Relaxed structures from a DFT study of these cases:
- O on C's site with added H near the interface of nitrided SiO2 on the polar faces of 4H-SiC
- O on C's site near the interface of nitrided SiO2 on the polar faces of 4H-SiC

They can include metastable forms and reference structures, such as a clean host or a free molecule. Learned potentials proposed many of the starting structures, and made any amorphous part.

A periodic cell (C82H4N13O63Si122, charge +2, net moment 1 μB), relaxed in r2SCAN:
284
Lattice="11.0972 0 0 -0.4268 11.089 0 -0.4669 -0.38 26.8402" pbc="T T T"
C 7.988 0.721 0.541
C 2.029 2.078 0.709
C 6.348 6.53 0.745
C 3.289 7.304 0.683
C 0.212 7.966 0.675
C 10.133 2.958 0.791
N 5.01 1.398 0.919
C 1.22 5.076 0.861
N 8.378 8.805 0.881
N 5.409 9.585 0.858
N 2.453 10.269 0.938
N 10.546 10.99 0.893
N 7.1 3.626 0.972
N 4.198 4.303 0.971
N 9.255 5.841 1.006
Si 7.107 10.028 1.234
Si 1.579 0.345 1.34
Si 9.731 1.156 1.292
Si 6.686 1.921 1.337
Si 3.76 2.608 1.345
Si 5.033 7.868 1.254
Si 1.998 8.568 1.311
Si 10.049 9.307 1.275
Si 4.144 10.778 1.339
Si 0.767 3.35 1.413
Si 8.783 4.153 1.419
Si 5.847 4.796 1.425
Si 2.95 5.533 1.413
Si 8.054 7.094 1.389
Si -0.154 6.267 1.452
C 1.581 0.399 3.241
C 9.687 1.154 3.207
C 6.714 1.877 3.239
C 5.001 7.788 3.184
C 1.997 8.514 3.22
C 10.127 9.257 3.201
C 7.132 10.046 3.175
C 4.148 10.754 3.238
C 3.717 2.612 3.253
C 0.749 3.354 3.291
C 8.837 4.107 3.297
C 5.861 4.846 3.3
C 2.887 5.581 3.291
C -0.115 6.305 3.313
C 7.985 7.075 3.274
Si 6.705 8.315 3.84
Si 3.721 9.022 3.828
Si 0.724 9.758 3.842
Si 8.839 10.508 3.823
Si 6.284 0.16 3.853
Si 3.292 0.891 3.864
Si 0.301 1.626 3.864
Si 8.411 2.374 3.876
Si 5.431 3.108 3.886
Si 2.457 3.847 3.9
Si 10.551 4.581 3.914
Si 7.562 5.347 3.91
Si 4.588 6.08 3.89
Si 1.595 6.801 3.886
Si 9.694 7.555 3.89
C 3.726 9.023 5.748
C 8.835 10.504 5.738
C 6.287 0.16 5.771
C 3.295 0.894 5.775
C 0.299 1.631 5.773
C 8.416 2.373 5.781
C 5.436 3.112 5.787
C 2.451 3.852 5.798
C 10.554 4.591 5.809
C 7.562 5.342 5.801
C 4.583 6.08 5.791
C 1.591 6.804 5.793
C 9.693 7.557 5.789
C 6.701 8.3 5.763
C 0.73 9.757 5.753
Si 1.579 0.396 6.34
Si 2.021 8.529 6.345
Si 4.157 10.751 6.348
Si 9.687 1.13 6.377
Si 6.713 1.882 6.402
Si 3.733 2.624 6.396
Si 0.74 3.357 6.401
Si 8.837 4.104 6.401
Si 5.858 4.842 6.41
Si 2.881 5.579 6.405
Si -0.126 6.327 6.407
Si 7.983 7.066 6.405
Si 5.005 7.798 6.395
Si 10.11 9.285 6.374
Si 7.134 10.014 6.386
C 1.584 0.392 8.273
C 9.692 1.126 8.269
C 6.711 1.878 8.305
C 3.737 2.623 8.293
C 0.74 3.353 8.298
C 8.834 4.111 8.284
C 5.852 4.838 8.311
C 2.875 5.582 8.303
C -0.121 6.35 8.312
C 7.987 7.062 8.311
C 4.999 7.793 8.303
C 2.029 8.535 8.28
C 10.111 9.301 8.272
C 7.128 10.012 8.297
C 4.16 10.751 8.301
Si 2.448 10.26 8.652
Si -0.127 -0.081 8.918
Si 7.99 0.644 8.928
Si 5.006 1.399 8.928
Si 2.045 2.108 8.885
Si 10.092 2.856 8.867
Si 7.135 3.61 8.937
Si 4.151 4.35 8.949
Si 1.16 5.114 8.902
Si 9.273 5.827 8.938
Si 6.281 6.559 8.94
Si 3.303 7.293 8.937
Si 0.298 8.097 8.88
Si 8.414 8.787 8.927
Si 5.433 9.499 8.931
C 10.083 2.837 10.722
C 0.376 8.334 10.742
C -0.087 -0.055 10.84
C 7.993 0.636 10.834
C 4.976 1.36 10.833
C 2.075 2.03 10.76
C 7.121 3.588 10.835
C 1.185 5.06 10.769
C 9.225 5.797 10.838
C 6.275 6.558 10.844
C 8.422 8.794 10.831
C 5.389 9.494 10.842
C 4.144 4.347 10.866
C 3.271 7.311 10.857
O 2.479 10.25 11.017
H 0.194 7.317 11.125
Si 0.732 3.292 11.184
Si 9.702 1.168 11.457
Si 6.706 1.874 11.457
Si 3.715 2.619 11.487
Si 8.852 4.047 11.47
Si 5.869 4.828 11.494
Si 2.837 5.547 11.518
Si 7.991 7.061 11.454
Si 4.995 7.75 11.51
Si 2.021 8.498 11.529
Si 10.1 9.35 11.487
Si 7.125 10.009 11.467
Si 4.22 10.761 11.512
Si 1.533 0.472 11.578
Si -0.26 5.695 11.752
C 0.742 3.292 12.918
C 6.678 1.872 13.321
C 7.998 7.053 13.314
C 7.105 10.001 13.35
C 9.725 1.157 13.355
C 3.696 2.606 13.386
C 8.883 4.026 13.393
C 5.904 4.828 13.405
C 2.822 5.495 13.447
C 4.968 7.717 13.425
C 1.966 8.485 13.368
C 10.116 9.303 13.386
C 4.131 10.704 13.357
C 1.607 0.393 13.496
C -0.14 6.208 13.557
Si 0.355 1.809 13.948
Si 2.22 3.714 13.932
Si 6.264 0.156 13.976
Si 3.345 0.891 14.031
Si 8.394 2.34 13.959
Si 5.431 3.126 14.019
Si -0.388 4.321 13.986
Si 7.659 5.323 13.955
Si 9.668 7.576 13.988
Si 6.701 8.255 13.993
Si 3.691 8.969 13.952
Si 8.798 10.541 13.969
Si 4.555 5.952 14.08
Si 1.571 6.713 14.125
Si 0.71 9.726 14.095
C 0.765 3.23 15.252
H 6.7 8.257 15.472
O 3.643 0.96 15.644
O 8.386 2.166 15.591
O 7.955 5.462 15.56
O 3.475 8.956 15.56
O 8.546 10.718 15.596
N 6.295 0.398 15.707
O 4.551 5.674 15.711
N 9.494 7.791 15.687
N 5.381 3.101 15.769
N 0.734 9.429 15.824
N 1.651 6.806 15.884
Si 7.919 0.732 16.233
Si 5.059 1.464 16.327
H 0.764 3.185 16.34
Si 2.134 8.45 16.334
Si 8.991 6.327 16.461
O 10.371 5.453 16.698
Si -0.631 8.789 16.724
Si 5.02 4.498 16.765
Si 0.619 6.26 17.206
O 6.137 5.182 17.721
O 0.04 7.696 17.727
O 7.903 0.85 17.802
O 3.918 3.93 17.843
O 8.232 6.781 17.777
O 2.603 8.45 17.847
O 9.761 9.707 17.841
O 4.902 1.517 17.932
O 1.172 5.661 18.619
Si 6.881 6.355 18.555
O 5.962 7.68 18.708
O 0.293 0.653 18.837
Si 3.998 2.597 18.785
O 2.516 2 18.989
Si 10.018 10.48 19.244
Si 7.621 0.382 19.322
Si 2.476 8.866 19.398
O 6.026 10.341 19.358
O 2.09 10.434 19.402
Si 1.726 0.749 19.599
O 9.01 -0.242 19.813
Si 5.541 8.834 19.775
O 7.445 5.805 19.952
Si 0.691 6.375 20.048
O 3.952 8.767 20.025
O 10.152 6.216 20.119
O 1.431 7.84 20.1
O 7.421 1.745 20.158
O 4.645 2.826 20.232
O -0.365 9.807 20.569
Si 8.817 5.525 20.771
O 8.941 3.9 20.888
O 1.409 0.87 21.194
O 6.239 8.436 21.168
Si 7.932 2.717 21.366
O 1.209 5.647 21.398
Si 5.139 2.628 21.758
Si 0.212 10.668 21.846
O 6.56 3.39 21.929
O 5.436 1.079 22.156
O 8.586 6.165 22.226
O 7.582 10.44 22.168
O 8.67 1.84 22.513
Si 6.605 9.212 22.523
O 10.524 0.022 22.79
O 3.988 3.133 22.758
O 1.271 9.9 22.804
Si 8.973 0.327 23.009
Si 1.308 5.789 23.002
O 5.301 9.812 23.26
O 2.368 6.929 23.438
Si 5.275 0.244 23.534
Si 7.736 6.628 23.498
O 7.346 8.183 23.48
O 1.836 4.383 23.57
O 6.401 5.722 23.659
O -0.086 6.148 23.728
O 3.716 0.236 23.877
Si 3.194 3.672 24.045
Si 2.04 10.36 24.162
O 8.623 0.017 24.579
O 4.6 7.328 24.724
O 6.135 0.88 24.777
O 4.21 4.688 24.791
Si 5.307 5.869 24.826
O 8.639 6.539 24.817
Si 3.001 7.532 24.787
O 2.577 9.065 24.945
O 1.506 0.135 25.132
O 2.66 2.541 25.076
Si 10.134 6.065 25.083
O -0.052 2.166 25.201
O 8.268 2.385 25.346
Si 7.599 0.882 25.499
O 9.997 4.483 25.462
Si 1.427 1.662 25.665
Si 9.738 2.925 25.803
O 2.52 6.705 26.114
O -0.281 7.159 26.114
O 6.151 5.86 26.204
H 0.797 4.701 26.611

A periodic cell (C82H4N13O63Si122, charge -1), relaxed in r2SCAN:
284
Lattice="11.0972 0 0 -0.4268 11.089 0 -0.4669 -0.38 26.8402" pbc="T T T"
C 7.984 0.699 0.543
C 2.024 2.056 0.712
C 3.283 7.285 0.692
C 0.204 7.945 0.685
C 10.126 2.937 0.796
C 6.337 6.513 0.755
N 5.003 1.374 0.918
C 1.212 5.054 0.859
N 8.371 8.781 0.883
N 5.403 9.562 0.861
N 2.447 10.246 0.935
N 10.54 10.967 0.894
N 7.091 3.605 0.966
N 4.192 4.28 0.965
N 9.244 5.82 1
Si 9.727 1.132 1.312
Si 5.025 7.849 1.282
Si 1.99 8.547 1.331
Si 10.042 9.285 1.297
Si 7.101 10.002 1.256
Si 1.574 0.321 1.36
Si 6.678 1.9 1.351
Si 3.757 2.585 1.362
Si 0.761 3.328 1.428
Si 8.772 4.133 1.433
Si 5.839 4.773 1.437
Si 2.943 5.509 1.423
Si 8.045 7.073 1.407
Si 4.137 10.754 1.36
Si -0.164 6.245 1.463
C 1.576 0.374 3.244
C 9.682 1.13 3.213
C 6.708 1.854 3.238
C 4.992 7.768 3.193
C 1.988 8.491 3.222
C 10.121 9.235 3.206
C 7.127 10.024 3.181
C 4.141 10.73 3.242
C 3.712 2.588 3.254
C 0.743 3.328 3.291
C 8.826 4.084 3.296
C 5.853 4.825 3.3
C 2.882 5.556 3.285
C -0.127 6.281 3.308
C 7.977 7.054 3.278
Si 6.278 0.138 3.874
Si 3.285 0.866 3.888
Si 0.299 1.598 3.89
Si 8.405 2.349 3.893
Si 5.424 3.087 3.902
Si 2.451 3.823 3.914
Si 10.543 4.555 3.923
Si 7.553 5.325 3.927
Si 4.58 6.059 3.908
Si 1.586 6.772 3.894
Si 9.687 7.535 3.908
Si 6.696 8.294 3.865
Si 3.709 9 3.857
Si 0.717 9.735 3.869
Si 8.834 10.483 3.851
C 6.282 0.137 5.767
C 3.291 0.871 5.776
C 0.303 1.597 5.781
C 8.412 2.347 5.783
C 5.431 3.092 5.788
C 2.445 3.827 5.792
C 10.544 4.559 5.796
C 7.554 5.323 5.804
C 4.576 6.062 5.794
C 1.58 6.765 5.769
C 9.686 7.534 5.791
C 6.69 8.281 5.771
C 3.708 8.998 5.756
C 0.723 9.73 5.76
C 8.832 10.477 5.755
Si 1.588 0.361 6.403
Si 9.69 1.105 6.405
Si 6.707 1.858 6.42
Si 3.725 2.597 6.416
Si 0.734 3.328 6.414
Si 8.83 4.08 6.413
Si 5.848 4.824 6.43
Si 2.872 5.554 6.418
Si -0.133 6.292 6.407
Si 7.975 7.05 6.426
Si 4.988 7.785 6.427
Si 1.996 8.481 6.374
Si 10.114 9.258 6.417
Si 7.124 9.997 6.417
Si 4.151 10.73 6.387
C 1.985 8.457 8.237
C 1.615 0.341 8.297
C 9.699 1.103 8.278
C 6.706 1.863 8.305
C 3.731 2.605 8.287
C 0.734 3.326 8.285
C 8.823 4.089 8.281
C 5.844 4.828 8.315
C 2.872 5.553 8.294
C -0.14 6.296 8.277
C 7.976 7.053 8.314
C 4.98 7.787 8.319
C 10.117 9.268 8.307
C 7.119 9.999 8.309
C 4.153 10.733 8.268
Si 2.471 10.148 8.793
Si 7.991 0.632 8.948
Si 4.992 1.372 8.939
Si 2.039 2.079 8.919
Si 10.094 2.839 8.877
Si 7.126 3.596 8.945
Si 1.159 5.086 8.901
Si 9.26 5.808 8.937
Si 0.279 8.012 8.93
Si -0.095 -0.1 8.971
Si 4.139 4.327 8.961
Si 6.264 6.559 8.957
Si 3.276 7.269 8.969
Si 8.408 8.785 8.956
Si 5.406 9.509 8.984
O 2.727 9.743 10.397
C 10.081 2.857 10.723
C 7.996 0.65 10.84
C 4.986 1.403 10.822
C 2.033 2.128 10.757
C 7.132 3.613 10.836
C 1.154 5.122 10.762
C 9.263 5.818 10.837
C 6.267 6.576 10.849
C 0.261 8.019 10.827
C 8.409 8.813 10.845
C -0.047 -0.05 10.854
C 4.146 4.346 10.867
C 3.253 7.263 10.883
C 5.345 9.552 10.887
Si 0.725 3.351 11.173
Si 9.741 1.155 11.444
Si 6.694 1.878 11.445
Si 8.859 4.08 11.444
Si 7.988 7.078 11.444
Si 3.69 2.615 11.472
Si 5.859 4.845 11.483
Si 2.839 5.547 11.504
Si -0.125 6.293 11.486
Si 4.959 7.792 11.501
Si 1.928 8.519 11.501
Si 10.148 9.329 11.479
Si 7.082 10.025 11.469
Si 3.923 10.86 11.537
Si 1.753 0.439 11.706
H 1.224 9.914 11.936
C 0.725 3.341 12.903
C 9.723 1.192 13.345
C 6.677 1.891 13.32
C 8.004 7.075 13.311
C 3.684 2.616 13.396
C 8.896 4.069 13.365
C 5.903 4.844 13.399
C 2.828 5.501 13.443
C -0.124 6.275 13.446
C 4.975 7.731 13.431
C 1.998 8.463 13.423
C 10.128 9.328 13.398
C 7.118 10.024 13.36
C 4.132 10.711 13.436
C 1.558 0.475 13.682
Si 8.403 2.373 13.927
Si 2.207 3.747 13.911
Si -0.378 4.412 13.911
Si 7.658 5.348 13.929
Si 6.256 0.161 13.968
Si 0.34 1.872 13.966
Si 5.42 3.138 13.995
Si 9.685 7.603 13.962
Si 6.703 8.278 13.979
Si 3.699 8.981 13.978
Si 8.818 10.571 13.95
Si 3.325 0.899 14.073
Si 4.553 5.976 14.059
Si 1.579 6.727 14.102
Si 0.733 9.761 14.103
C 0.714 3.365 15.226
H 6.72 8.267 15.462
O 8.403 2.214 15.574
O 7.937 5.47 15.552
O 3.507 8.919 15.609
O 8.581 10.756 15.595
N 6.33 0.43 15.72
O 3.668 1.011 15.7
O 4.558 5.699 15.708
N 9.513 7.78 15.684
N 5.403 3.127 15.765
N 1.627 6.769 15.892
N 0.751 9.406 15.861
Si 7.952 0.774 16.201
Si 5.098 1.491 16.321
H 0.698 3.361 16.316
Si 2.141 8.41 16.318
Si 8.977 6.333 16.44
Si 5.016 4.511 16.733
O 10.332 5.444 16.743
Si -0.611 8.768 16.722
Si 0.598 6.245 17.197
O 6.119 5.179 17.735
O 7.959 0.886 17.787
O 3.915 3.944 17.836
O 8.214 6.794 17.765
O 0.02 7.671 17.762
O 9.759 9.685 17.85
O 4.968 1.555 17.947
O 2.597 8.374 17.854
Si 6.869 6.362 18.529
O 1.152 5.643 18.629
O 5.944 7.685 18.7
O 0.284 0.658 18.838
Si 4.014 2.607 18.757
O 2.54 1.977 18.966
Si 10.011 10.476 19.226
Si 7.632 0.397 19.278
O 6.038 10.351 19.328
Si 2.471 8.842 19.373
O 2.067 10.408 19.367
Si 1.734 0.736 19.563
Si 5.536 8.851 19.746
O 9.009 -0.228 19.814
O 7.429 5.825 19.945
Si 0.679 6.376 20.033
O 3.949 8.796 20.021
O 7.405 1.74 20.149
O 10.136 6.228 20.134
O 1.438 7.831 20.127
O 4.616 2.842 20.234
O -0.376 9.811 20.567
Si 8.798 5.53 20.755
O 8.921 3.901 20.871
O 6.238 8.455 21.144
O 1.434 0.862 21.169
Si 7.916 2.714 21.348
O 1.182 5.638 21.396
Si 5.124 2.626 21.746
Si 0.215 10.678 21.826
O 6.547 3.386 21.922
O 5.428 1.078 22.149
O 8.565 6.141 22.226
O 7.599 10.428 22.172
O 8.653 1.841 22.503
Si 6.606 9.209 22.506
O 10.533 0.056 22.774
O 3.983 3.122 22.764
O 1.263 9.905 22.796
Si 8.977 0.334 23.005
Si 1.284 5.779 22.996
O 5.304 9.812 23.244
O 2.338 6.921 23.44
Si 5.277 0.241 23.527
Si 7.72 6.61 23.496
O 7.326 8.164 23.462
O 1.824 4.374 23.559
O 6.387 5.705 23.664
O -0.108 6.126 23.73
O 3.717 0.228 23.871
Si 3.179 3.663 24.045
Si 2.034 10.359 24.155
O 8.63 0.015 24.573
O 4.583 7.319 24.685
O 6.143 0.867 24.767
O 4.192 4.683 24.787
Si 5.29 5.864 24.829
O 8.627 6.53 24.812
Si 2.985 7.523 24.785
O 2.57 9.059 24.926
O 1.5 0.131 25.119
O 2.644 2.531 25.07
Si 10.118 6.048 25.093
O -0.058 2.157 25.204
O 8.265 2.368 25.346
Si 7.601 0.863 25.513
O 9.977 4.465 25.454
Si 1.418 1.65 25.682
Si 9.73 2.908 25.821
O 2.522 6.7 26.113
O -0.293 7.144 26.112
O 6.128 5.868 26.203
H 0.789 4.677 26.609

A periodic cell (C82H4N13O63Si122, charge +1), relaxed in r2SCAN:
284
Lattice="11.0972 0 0 -0.4268 11.089 0 -0.4669 -0.38 26.8402" pbc="T T T"
C 7.997 0.713 0.539
C 2.038 2.07 0.71
C 3.298 7.299 0.691
C 0.221 7.96 0.684
C 10.141 2.95 0.792
C 6.354 6.527 0.751
N 5.018 1.391 0.919
C 1.228 5.071 0.863
N 8.389 8.797 0.882
N 5.419 9.578 0.861
N 2.463 10.262 0.939
N 10.556 10.982 0.894
N 7.108 3.623 0.967
N 4.206 4.299 0.972
N 9.266 5.837 1.006
Si 7.118 10.019 1.241
Si 9.741 1.147 1.297
Si 6.695 1.916 1.339
Si 5.041 7.864 1.269
Si 2.007 8.563 1.324
Si 10.06 9.3 1.287
Si 4.153 10.771 1.349
Si 1.589 0.336 1.351
Si 3.769 2.602 1.351
Si 0.776 3.344 1.417
Si 8.791 4.148 1.422
Si 5.855 4.79 1.43
Si 2.957 5.528 1.422
Si 8.063 7.088 1.395
Si -0.143 6.262 1.463
C 1.592 0.39 3.245
C 9.699 1.145 3.207
C 6.726 1.872 3.233
C 5.008 7.785 3.193
C 2.007 8.51 3.226
C 10.14 9.25 3.206
C 7.146 10.039 3.176
C 4.158 10.746 3.242
C 3.726 2.607 3.253
C 0.76 3.347 3.289
C 8.847 4.102 3.294
C 5.869 4.841 3.3
C 2.895 5.578 3.296
C -0.103 6.301 3.319
C 7.994 7.069 3.275
Si 6.713 8.309 3.849
Si 3.725 9.018 3.849
Si 8.854 10.498 3.833
Si 6.298 0.155 3.855
Si 3.302 0.885 3.874
Si 0.314 1.618 3.872
Si 8.424 2.366 3.876
Si 5.441 3.102 3.888
Si 2.467 3.844 3.906
Si 10.562 4.574 3.915
Si 7.571 5.34 3.913
Si 4.597 6.075 3.898
Si 1.606 6.803 3.905
Si 9.704 7.55 3.898
Si 0.736 9.751 3.862
C 8.856 10.49 5.747
C 6.308 0.155 5.755
C 3.309 0.89 5.773
C 0.317 1.623 5.77
C 8.434 2.364 5.773
C 5.448 3.106 5.783
C 2.462 3.852 5.798
C 10.566 4.582 5.8
C 7.572 5.335 5.8
C 4.593 6.075 5.792
C 1.603 6.812 5.809
C 9.701 7.547 5.791
C 6.708 8.293 5.766
C 3.727 9.019 5.765
C 0.741 9.751 5.769
Si 1.597 0.389 6.37
Si 9.707 1.121 6.378
Si 6.731 1.875 6.393
Si 3.743 2.617 6.398
Si 0.752 3.349 6.401
Si 8.85 4.096 6.396
Si 5.866 4.836 6.412
Si 2.889 5.582 6.415
Si -0.115 6.316 6.406
Si 7.991 7.059 6.409
Si 5.006 7.795 6.406
Si 2.023 8.538 6.414
Si 10.132 9.266 6.4
Si 7.15 10.01 6.385
Si 4.179 10.751 6.358
C 4.201 10.759 8.248
C 1.606 0.383 8.266
C 9.713 1.11 8.264
C 6.738 1.881 8.289
C 3.746 2.623 8.287
C 0.752 3.346 8.292
C 8.846 4.098 8.274
C 5.858 4.834 8.308
C 2.884 5.59 8.307
C -0.118 6.319 8.29
C 7.989 7.051 8.311
C 4.996 7.789 8.311
C 10.134 9.263 8.305
C 7.15 10.004 8.286
C 2.023 8.564 8.358
Si 2.509 10.312 8.825
Si -0.099 -0.106 8.914
Si 8.008 0.638 8.918
Si 5.035 1.403 8.906
Si 2.049 2.094 8.886
Si 10.107 2.844 8.862
Si 7.149 3.609 8.926
Si 4.153 4.349 8.945
Si 1.171 5.102 8.895
Si 9.276 5.81 8.93
Si 6.277 6.558 8.941
Si 8.422 8.776 8.931
Si 5.447 9.505 8.909
Si 3.288 7.311 8.969
Si 0.298 8.027 8.957
O 2.726 10.617 10.521
C 10.092 2.826 10.716
C -0.089 -0.125 10.822
C 8.004 0.633 10.821
C 5.042 1.421 10.81
C 2.053 2.041 10.76
C 7.144 3.612 10.824
C 1.161 5.09 10.764
C 9.248 5.781 10.838
C 6.253 6.559 10.843
C 8.402 8.774 10.831
C 5.406 9.499 10.816
C 4.14 4.35 10.86
C 3.235 7.333 10.896
C 0.21 7.947 10.867
Si 0.735 3.316 11.165
Si 9.72 1.136 11.436
Si 6.732 1.897 11.435
Si 8.861 4.051 11.443
Si 7.976 7.042 11.445
Si 7.123 10.002 11.446
Si 4.232 10.803 11.39
Si 1.552 0.384 11.545
Si 3.712 2.612 11.463
Si 5.864 4.829 11.484
Si 2.828 5.539 11.518
Si -0.16 6.217 11.509
Si 4.97 7.772 11.508
Si 10.098 9.256 11.486
Si 1.817 8.308 11.673
H 1.462 9.803 11.779
C 0.729 3.302 12.891
C 9.723 1.147 13.336
C 6.678 1.871 13.3
C 7.99 7.043 13.31
C 7.096 9.995 13.329
C 4.082 10.685 13.273
C 3.689 2.595 13.367
C 8.892 4.025 13.365
C 5.901 4.82 13.397
C 4.959 7.714 13.426
C 10.107 9.289 13.397
C 1.59 0.39 13.511
C 2.819 5.473 13.455
C -0.141 6.213 13.474
C 1.937 8.377 13.499
Si 6.236 0.145 13.92
Si 0.347 1.818 13.919
Si 8.398 2.334 13.934
Si 2.21 3.705 13.905
Si -0.389 4.349 13.924
Si 7.658 5.313 13.938
Si 3.663 8.949 13.946
Si 3.327 0.878 13.996
Si 5.422 3.116 13.995
Si 9.667 7.556 13.983
Si 6.693 8.252 13.981
Si 8.792 10.532 13.951
Si 4.55 5.944 14.071
Si 0.701 9.703 14.125
Si 1.551 6.655 14.175
C 0.73 3.268 15.215
O 7.952 5.431 15.55
H 6.708 8.257 15.461
O 3.634 0.942 15.613
O 8.373 2.156 15.569
O 3.473 8.959 15.572
O 8.532 10.707 15.581
N 6.273 0.382 15.662
O 4.559 5.67 15.708
N 9.499 7.753 15.69
N 5.37 3.087 15.752
N 1.633 6.753 15.93
N 0.722 9.405 15.863
Si 7.896 0.719 16.194
Si 5.044 1.447 16.292
H 0.715 3.237 16.304
Si 2.131 8.416 16.329
Si 8.979 6.297 16.458
Si 5.013 4.481 16.748
O 10.35 5.42 16.731
Si 10.457 8.751 16.74
Si 0.597 6.228 17.237
O 6.122 5.154 17.727
O 7.866 0.832 17.768
O 3.907 3.912 17.828
O 8.209 6.76 17.768
O 0.012 7.661 17.762
O 9.727 9.669 17.848
O 4.89 1.496 17.904
O 2.595 8.402 17.85
Si 6.863 6.336 18.548
O 1.153 5.63 18.652
O 5.941 7.66 18.706
O 0.278 0.626 18.814
Si 3.984 2.571 18.756
O 2.501 1.972 18.952
Si 9.996 10.463 19.232
Si 7.599 0.375 19.291
O 6.014 10.324 19.349
Si 2.464 8.84 19.39
O 2.072 10.407 19.384
Si 1.713 0.725 19.568
O 8.994 -0.225 19.795
Si 5.527 8.818 19.768
O 7.428 5.803 19.955
O 3.939 8.757 20.028
O 7.39 1.737 20.129
O 10.134 6.211 20.135
Si 0.674 6.363 20.063
O 1.421 7.825 20.116
O 4.613 2.79 20.215
O -0.392 9.802 20.568
Si 8.799 5.512 20.77
O 8.92 3.884 20.868
O 1.405 0.86 21.166
O 6.226 8.425 21.163
Si 7.903 2.705 21.339
O 1.19 5.632 21.414
Si 5.116 2.615 21.741
Si 0.201 10.671 21.833
O 6.534 3.388 21.897
O 5.432 1.074 22.155
O 8.576 6.131 22.235
O 7.596 10.411 22.154
O 8.63 1.827 22.493
Si 6.605 9.197 22.516
O 3.971 3.128 22.744
O 10.521 0.049 22.777
O 1.259 9.905 22.796
Si 8.962 0.322 22.995
Si 1.296 5.779 23.015
O 5.311 9.811 23.258
O 2.358 6.918 23.443
Si 5.278 0.239 23.534
Si 7.731 6.608 23.505
O 7.339 8.162 23.471
O 1.824 4.374 23.583
O 6.399 5.701 23.666
O -0.097 6.144 23.738
O 3.716 0.225 23.868
Si 3.188 3.662 24.042
Si 2.034 10.356 24.155
O 8.615 0.008 24.564
O 4.597 7.319 24.703
O 6.136 0.877 24.776
O 4.206 4.677 24.785
Si 5.301 5.86 24.829
O 8.634 6.532 24.824
Si 2.999 7.525 24.787
O 2.573 9.058 24.93
O 1.506 0.128 25.128
O 2.665 2.525 25.071
Si 10.129 6.058 25.097
O -0.044 2.162 25.202
O 8.279 2.372 25.342
Si 7.602 0.873 25.501
O 9.996 4.474 25.462
Si 1.431 1.653 25.672
Si 9.744 2.916 25.81
O 2.531 6.704 26.119
O -0.28 7.153 26.119
O 6.141 5.862 26.206
H 0.805 4.699 26.613
